Computed values

Compound & Space group & Method & Energy separation ΔE to the next valence band [eV] \\
\hline
PrRbS2 & #166 & r2SCAN+rVV10 & 0.00 \\
Ag2B2SeS3 & C2 & DFT (r2SCAN) & 0.10 \\
SrSnAs2O8 & #12 & DFT (r2SCAN) & 0.14 \\
LuLi3Br6 & #15 & r2SCAN+rVV10 & 0.00 \\